Computed values

formula; symmetry; functional; calculated band gap [eV]
FrAu2CuSe2; #12; DFT-PBEsol; 1.12